At the r2SCAN+rVV10 level, ZnMgGe$_2$As$_4$ (Pc, #7) shows a formation energy from the elements of -0.3 eV atom⁻¹.